First-principles data

| Crystal | Symmetry | System | measured | Functional | Remark | Result |
|---|---|---|---|---|---|---|
| Y3TiO | Pm-3m | - | - | LAK | - | calculated E_gap 0.00 eV |
| OP4Pd2S11 | P2, monoclinic | - | - | PBEsol | doubtful | average high-frequency dielectric constant 8.055; directionally averaged long-wavelength refractive index 2.838 |
| Al3Ga3S3SeTe2 | P31m, trigonal | - | - | r2SCAN+rVV10 | - | formation energy referenced to the P3m1 phases of GaAlTeS and GaAlSeS -1.694 meV per atom |
| HfWMo2Te8 | C2 | - | - | v2-sregTM | - | DOS within ~0.4 eV of EF 0.552 states/eV per atom |
| BaNb2O8Ti | C2/m, monoclinic | - | - | PBEsol | - | mean atomic volume 16.5 Å^3/atom |
| C4SiTi2V | P3m1, trigonal | -1.5% uniaxial strain parallel to [11-20] | - | HSE12s | - | mean atomic volume 11.6 Å^3/atom |
| O6PbSc2Sn | R3, rhombohedral | biaxially strained by +3% in the (0001) plane, cell otherwise fixed | - | PBEsol | - | minimum optical phonon frequency ω_min at the Γ point (imaginary modes negative) 67.61 cm-1 |
| B2Mo2V | P4/mbm, tetragonal | - | - | HSE06 | - | mean atomic volume 10.6 Å^3/atom |
| BrH3Si | Cmc2_1, orthorhombic | under an applied pressure of 4 GPa | - | r2SCAN+D3(BJ) | - | minimum optical phonon frequency ω_min at the Γ point (imaginary modes negative) 55.34 cm-1 |
| Li2BaCaSb2 | P-3m1 | - | - | PET-OMAD-S+D3(BJ) (machine-learned potential) | - | E_f -1.02 eV atom⁻¹ |
| AgAuCs6O2 | P-6m2, hexagonal | - | - | HSE06 | - | a-axis length 8.211 Å; length of lattice vector c 7.218 Å; ρ 4.470 g/cm³; mean distance to the closest neighbouring atom 3.076 Å |
| Ag3AsSe4 | P-43m, cubic | (111) biaxial strain, ε = -0.8% | - | r2SCAN | without LO-TO splitting | highest-frequency Γ mode without LO–TO splitting 236 cm-1 |
| CuAuZnGeSe4 | I-4 | - | - | LDA | doubtful: it includes the strain energy of another functional's geometry | E_f -0.23 eV atom⁻¹ |
| full-Heusler Co2FeGe | - | -1.2% uniaxial strain parallel to [110] | - | PBEsol | - | DOS within ~0.2 eV of EF 1.140 states/eV per atom; avg. Fermi velocity vF 2.151 10⁵ m/s; spin polarization P close to the Fermi level -66.48 %; largest on-site spin moment 2.783 μ_B; strain-induced change in total energy 1.128 meV per atom; stress along the uniaxial loading direction (positive for tension) -1.710 GPa |
| Sr3Sc2Cu2O5Te2 | I4/mmm | - | - | PBEsol | - | calculated E_gap 1.72 eV |
| Au2K2SSe3 | Amm2, orthorhombic | - | - | r2SCAN | without LO-TO splitting | highest-frequency Γ mode without LO–TO splitting 310 cm-1 |
| SbScSe2Te | Cm | - | - | rVV10 | - | E_f -0.87 eV atom⁻¹ |
| BaCaGe2Zn2 | P-3m1, trigonal | - | - | LAK | doubtful: it includes the strain energy of another functional's geometry | E_f -0.52 eV atom⁻¹ |
| GeRb2S4Zn | I-42m, tetragonal | - | - | PBEsol | - | single-crystal elastic constant C13 8.70 GPa; single-crystal elastic constant C33 104.3 GPa; single-crystal elastic constant C44 11.81 GPa; Hill-averaged Poisson ratio 0.263; longitudinal sound velocity vl (polycrystalline) 3.633 km/s; polycrystalline transverse sound velocity 2.060 km/s |
| F5S2Si | C2/m, monoclinic | - | - | r2SCAN | doubtful: it includes the strain energy of another functional's geometry | E_f -2.21 eV atom⁻¹ |
| Ag2F6Sn | P-31m, trigonal | in the Na2SnF6 lattice | - | PBEsol | - | minimum optical phonon frequency ω_min at the Γ point (imaginary modes negative) -56.86 cm-1 |
| MnPbO3 | R-3 | - | - | optB88-vdW | doubtful: it includes the strain energy of another functional's geometry | E_f -1.74 eV atom⁻¹ |
| LaMg2Se6Ta | R-3, rhombohedral | - | - | PBEsol | - | single-crystal elastic constant C13 42.22 GPa; single-crystal elastic constant C33 99.20 GPa; single-crystal elastic constant C44 32.94 GPa; Hill-averaged Poisson ratio 0.288; longitudinal sound velocity vl (polycrystalline) 3.966 km/s; polycrystalline transverse sound velocity 2.163 km/s |
| AgCu3LuMg | R3m, rhombohedral | in the MgScCu3Ag lattice | - | WC | - | DOS within ~0.2 eV of EF 0.492 states/eV per atom |
| AgAu2Zn | P4/mmm, tetragonal | - | - | MS-B86bl | - | DOS within ~0.2 eV of EF 0.282 states/eV per atom; avg. Fermi velocity vF 9.907 10⁵ m/s |
| Se3SnTeZr | P3m1, trigonal | - | - | LDA+SOC | doubtful: it includes the strain energy of another functional's geometry | E_f -0.73 eV atom⁻¹ |
| FrLuTe2 | P6_3/mmc, hexagonal | - | - | r2SCAN | - | hole eff. mass (directional harmonic avg.) 0.411 m₀ |
| Bi2Te3-type In2Te3 | R-3m, rhombohedral | -1.2% uniaxial strain parallel to [0001] | - | rVV10 | - | minimum optical phonon frequency ω_min at the Γ point (imaginary modes negative) 15.85 cm-1 |
| Au2BeSiTe4 | I-4, tetragonal | - | - | LAK | - | E_f -0.13 eV atom⁻¹ |
| NaO8ScW2 | I-4, tetragonal | - | - | PET-OMAD-S (machine-learned potential) | doubtful: the cell is unstable against strain in DFT | single-crystal elastic constant C11 161.3 GPa; single-crystal elastic constant C12 82.13 GPa; single-crystal elastic constant C13 58.18 GPa; single-crystal elastic constant C33 136.5 GPa; single-crystal elastic constant C44 19.68 GPa |
| GeLaRu | P6_3/mmc, hexagonal | - | - | r2SCAN | - | basal-plane ρe-ph at room temperature 50.08 μΩ cm; c-axis electron-phonon resistivity at room temperature 64.47 μΩ cm; λe-ph 0.673; electronic mean free path at room temperature 3.106 nm |
| InS | R3m, rhombohedral | in the InSe lattice | unstrained InS (β, orthorhombic, Pnnm): band gap = 2.07 eV (indirect) | DD-r2SCANH | - | calculated E_gap 1.72 eV |